Simulation summary

| Formula | Space group | Case | Method | Remark | Result |
|---|---|---|---|---|---|
| NbW$_3$Se$_4$Te$_4$ | P3m1 | neutral $\mathrm{W_{Se}}$ defect (site 2 of 4), relative to the pure elements, supercell of 36 atoms | rVV10 | - | ΔE$_f$ 4.73 eV |
| TiCrCo$_2$ | P4/mmm | neutral $\mathrm{V_{Co}}$ defect, relative to the pure elements, supercell of 32 atoms | DFT-r2SCAN | doubtful | ΔE$_f$ 2.21 eV |
| Sc$_3$RuPt$_2$ | P4/mmm | neutral $\mathrm{V_{Sc}}$ defect (14-fold site), relative to the pure elements, supercell of 24 atoms | PET-OMAD-S (machine-learned potential) | - | ΔE$_f$ 3.94 eV |
| NbMoN | P4/nmm | (110) surface, 8.7 Å film | DFT-PBEsol | - | γ$_{surf}$ 2.45 J/m² |
| W$_2$B | I4/mcm | $\mathrm{Ge_{W}}$ defect, substituted fraction x = 1/16 | DFT-PBEsol | - | substitutional energy 1.88 eV |
| Ni$_3$Fe | P4/mmm | (110) face, slab thickness = 7.0 Å | DFT-HSE06 | - | mean density of states in a window of roughly ±0.2 eV centred on E$_F$ 0.231 states/eV per atom; spin polarization ratio near the Fermi energy -9.99 %; maximum spin magnetic moment on a single atom 3.352 Bohr magnetons |
| NpS | Fm-3m | (001) surface, 5.4 Å film | DFT-PBEsol | - | electron work function 3.08 eV |
| CaLaAgSi$_3$ | Fmmm | $\mathrm{Sb_{Si}}$ defect (site 1 of 2), substituted fraction x = 1/12 | DFT-HSE06 | - | mean density of states in a window of roughly ±0.4 eV centred on E$_F$ 0.312 states/eV per atom |